Simulation summary

MgTiGa2 in P4/mmm, +1.6% axial strain in the [001] direction
functional: MS2
D(E) averaged from about 0.2 eV below to about 0.2 eV above E_F: 0.363 states/eV per atom
Fermi velocity averaged over the Fermi surface: 5.483 10⁵ m/s
ΔE vs. the undeformed cell: 1.686 meV/atom
axial stress under uniaxial loading (tensile positive): 2.338 GPa

Nb3Hg in Pm-3n
functional: DFT-HSE06
D(E) averaged from about 0.2 eV below to about 0.2 eV above E_F: 1.243 states/eV per atom
elastic modulus C11: 247.0 GPa
elastic modulus C12: 140.9 GPa
elastic modulus C44: -6.41 GPa

K2CdF6 in Fm-3m
functional: WC
remark: doubtful: a missing or small moment may come from starting with too little spin, or none
D(E) averaged from about 0.2 eV below to about 0.2 eV above E_F: 0.906 states/eV per atom

LaBiCu2O2Te2 in P4mm
functional: vdW-DF-cx
D(E) averaged from about 0.2 eV below to about 0.2 eV above E_F: 0.106 states/eV per atom

PdIrGe2 in Pmc2_1
functional: DFT-PBEsol
D(E) averaged from about 0.2 eV below to about 0.2 eV above E_F: 0.185 states/eV per atom
VRH shear modulus G: 77.26 GPa
VRH Young's modulus: 201.1 GPa
Poisson's ratio (Hill): 0.301
longitudinal acoustic velocity (polycrystalline average): 4.797 km/s
transverse elastic wave velocity in the polycrystal: 2.557 km/s

Ba2SrSc in P4mm
functional: optB88-vdW
D(E) averaged from about 0.2 eV below to about 0.2 eV above E_F: 1.437 states/eV per atom

Nb3Co2Cu in P-3m1, +1% axial strain in the [11-20] direction
functional: DFT-PBEsol
D(E) averaged from about 0.2 eV below to about 0.2 eV above E_F: 0.845 states/eV per atom
ΔE vs. the undeformed cell: 0.912 meV/atom
axial stress under uniaxial loading (tensile positive): 2.049 GPa

NaCl-type InP, -2.25% axial strain in the [111] direction
functional: DFT-r2SCAN
D(E) averaged from about 0.2 eV below to about 0.2 eV above E_F: 0.492 states/eV per atom
Fermi velocity averaged over the Fermi surface: 7.009 10⁵ m/s
ΔE vs. the undeformed cell: 3.443 meV/atom
axial stress under uniaxial loading (tensile positive): -2.247 GPa

ordered SrZn2In0.5Ga0.5Ge in Amm2
functional: vdW-DF-C09
D(E) averaged from about 0.2 eV below to about 0.2 eV above E_F: 0.225 states/eV per atom

Rh3Al in Pm-3m, on the lattice of Rh3Ga
functional: LDA (VWN)
D(E) averaged from about 0.2 eV below to about 0.2 eV above E_F: 0.969 states/eV per atom
Fermi velocity averaged over the Fermi surface: 3.246 10⁵ m/s

LiMgLaPd2 in I-4m2, +1.6% strain along the [100] axis, no transverse cell relaxation
functional: WC
D(E) averaged from about 0.2 eV below to about 0.2 eV above E_F: 0.488 states/eV per atom

BeAg2GeTe4 in I-42m, in the unit cell of BeAg2SnTe4
functional: DFT-r2SCAN
D(E) averaged from about 0.2 eV below to about 0.2 eV above E_F: 0.188 states/eV per atom

ScNiSi in P-62m
functional: DFT-PBEsol
D(E) averaged from about 0.2 eV below to about 0.2 eV above E_F: 0.371 states/eV per atom
VRH shear modulus G: 81.87 GPa
VRH Young's modulus: 207.0 GPa
elastic modulus C11: 247.1 GPa
elastic modulus C12: 79.20 GPa
elastic modulus C13: 112.1 GPa

CaZnSi in P6_3/mmc
functional: MS-PBEl
D(E) averaged from about 0.2 eV below to about 0.2 eV above E_F: 0.214 states/eV per atom

Pt5Pd in Cmmm, +1.5% shear deformation between [001] and [100]
functional: DFT (LDA)
D(E) averaged from about 0.2 eV below to about 0.2 eV above E_F: 1.817 states/eV per atom

La2CoSn in R3m
functional: optB88-vdW
D(E) averaged from about 0.2 eV below to about 0.2 eV above E_F: 0.968 states/eV per atom
Fermi velocity averaged over the Fermi surface: 2.237 10⁵ m/s

NbAu in P4/nmm
functional: rev-vdW-DF2
D(E) averaged from about 0.2 eV below to about 0.2 eV above E_F: 0.809 states/eV per atom
Fermi velocity averaged over the Fermi surface: 5.089 10⁵ m/s
elastic modulus C11: 243.9 GPa
elastic modulus C12: 125.8 GPa
elastic modulus C13: 149.8 GPa
elastic modulus C33: 250.1 GPa

Ru2Pt3 in R-3m, (0001) in-plane biaxial strain of +1.6%
functional: DFT-PBEsol
D(E) averaged from about 0.2 eV below to about 0.2 eV above E_F: 1.119 states/eV per atom
ΔE vs. the undeformed cell: 13.79 meV/atom
mean in-plane normal stress in the tension-positive convention: 9.085 GPa

Ge2TeSe6 in C2/m
functional: rVV10
D(E) averaged from about 0.2 eV below to about 0.2 eV above E_F: 0.277 states/eV per atom

W2Nb5 in R-3m, in the unit cell of Ta2Nb5
functional: r2SCAN+SOC
D(E) averaged from about 0.2 eV below to about 0.2 eV above E_F: 1.138 states/eV per atom

BaSrPtCl in P2_1/m
functional: r2SCAN+SOC
D(E) averaged from about 0.2 eV below to about 0.2 eV above E_F: 0.404 states/eV per atom

L12 YPd3 in Pm-3m
functional: DFT-r2SCAN
D(E) averaged from about 0.2 eV below to about 0.2 eV above E_F: 0.407 states/eV per atom
Fermi velocity averaged over the Fermi surface: 5.165 10⁵ m/s
direction-averaged Drude plasma frequency: 4.719 eV
bulk resistivity × MFP, directional mean: 16.75 10⁻¹⁶ Ω m²

ZrNi4Zn in F-43m
functional: r2SCAN+rVV10
D(E) averaged from about 0.2 eV below to about 0.2 eV above E_F: 0.591 states/eV per atom

YSc2InN in P4/mmm, +1.5% axial strain in the [110] direction
functional: HSE12
D(E) averaged from about 0.2 eV below to about 0.2 eV above E_F: 0.379 states/eV per atom
ΔE vs. the undeformed cell: 3.037 meV/atom
axial stress under uniaxial loading (tensile positive): 3.329 GPa

Zr3ON in R-3
functional: DFT-HSE06
D(E) averaged from about 0.2 eV below to about 0.2 eV above E_F: 0.372 states/eV per atom

Hf2ZrTiN2 in Amm2
functional: DFT (LDA)
D(E) averaged from about 0.2 eV below to about 0.2 eV above E_F: 0.468 states/eV per atom

BaPtPb3 in I4mm
functional: DFT (LDA)
remark: doubtful
D(E) averaged from about 0.2 eV below to about 0.2 eV above E_F: 0.344 states/eV per atom

NbPS in Immm
functional: PBEsol+SOC
D(E) averaged from about 0.2 eV below to about 0.2 eV above E_F: 0.586 states/eV per atom

Ta2W2Al in I4/mmm
functional: r2SCAN+rVV10
D(E) averaged from about 0.2 eV below to about 0.2 eV above E_F: 0.704 states/eV per atom

HfMoWC2 in R3m
functional: N12
D(E) averaged from about 0.2 eV below to about 0.2 eV above E_F: 0.681 states/eV per atom

TiAuZnAl in Pmmm
functional: SG4
D(E) averaged from about 0.2 eV below to about 0.2 eV above E_F: 0.549 states/eV per atom
Fermi velocity averaged over the Fermi surface: 4.481 10⁵ m/s

TaS in I41md
functional: DFT-HSE06
D(E) averaged from about 0.2 eV below to about 0.2 eV above E_F: 0.408 states/eV per atom
Fermi velocity averaged over the Fermi surface: 5.967 10⁵ m/s